Task: estimate the r²SCAN result for interstitial H in amorphous In2O3 (in cells of 150 atoms) (charge +1, as a hydroxyl whose O is bonded to In at 2.16 Å, In at 2.24 Å, In at 2.31 Å, with the next O 1.5 Å from H) (remark: a learned potential made the glass; this method's wavenumbers just missed their lab check).
Answer: harmonic O–H stretch wavenumber 2616 cm^-1, d_O-H 1.020 Å and Bader net charge on hydrogen 0.63 e